Within r2SCAN+rVV10, the (10-11) surface of LiBaP (P63/mmc) is found to have a surface energy σ of 0.70 J/m^2. Within r2SCAN, against HSE06's band edges, Ga on Si's site in CdZnSi2P4 (I-4) is found to have a defect donor level below the conduction band edge of 1.93 eV, a defect acceptor level above the valence band edge of 0.21 eV and an energy separation between the deepest defect level and the nearest band edge of 0.21 eV. The (012) surface of AgGaTeSe (I212121) was studied in RPBE (remark: relaxed again to a volume 10% larger than its try's), where its E_ads(H) from RPBE equals 0.33 eV. Ti6Ga2N(0001) surface (P-3m1, No. 164) was studied in DFT (r2SCAN), where its surface energy σ equals 2.00 J/m^2.